Computed values

MnNb$_2$O$_7$ (C2/c, No. 15) by r2SCAN+U => calculated min. direct gap 0.85 eV